Within DFT (r2SCAN), a Sc5Co4Pd(110) slab (space group P4/mmm) (8.7 Å thick film) is found to have a surface energy σ of 1.8 J m⁻².
The (100) surface of CoNi2Al4 (space group C2/m) (13.1 Å film) was studied in DFT (PBEsol), where its surface energy σ equals 1.7 J m⁻².
a KTlCdSnTe4(010) slab (space group I222) (12.6 Å thick film) was studied in r2SCAN+SOC (remark: doubtful: it includes the strain energy of another functional's geometry), where its surface energy σ equals 0.2 J m⁻².
Within vdW-DF2, a SrNi2Si2N(100) slab (space group I4/mmm) (5.7 Å thick film) (remark: doubtful: it includes the strain energy of another functional's geometry) is found to have a surface energy σ of 1.1 J m⁻².
a ZnAlAsSe(11-20) slab (space group R3m) (8.0 Å thick film) was studied in hybrid DFT (HSE06), where its surface energy σ equals 0.6 J m⁻².
a ZrNiSi(001) slab (space group P4/nmm) (12.7 Å thick film) was studied in PET-OMat-S (machine-learned potential), where its surface energy σ equals 1.5 J m⁻².
a ZrTa5Nb4(110) slab (space group P4/mmm) (9.3 Å thick film) was studied in DFT (PBEsol), where its surface energy σ equals 2.3 J m⁻².
Within MS-PBEl, a FeAuSb4(110) slab (space group P2/m) (12.5 Å thick film) (remark: doubtful: it includes the strain energy of another functional's geometry) is found to have a surface energy σ of 0.6 J m⁻².
The (100) surface of BaMg2AgZn (space group I4mm) (6.8 Å film) was studied in DFT (PBEsol), where its surface energy σ equals 0.7 J m⁻².
a PtIn5(100) slab (space group I4/mcm) (10.5 Å thick film) was studied in r2SCAN+SOC (remark: doubtful: it includes the strain energy of another functional's geometry), where its surface energy σ equals 0.6 J m⁻².
Within DFT (PBEsol), a LiYS2(100) slab (space group I41/amd) (10.8 Å thick film) is found to have a surface energy σ of 0.5 J m⁻².
Within DFT (r2SCAN), the (100) surface of La2Pt2In (space group P4/mbm) (7.8 Å film) is found to have a surface energy σ of 1.3 J m⁻².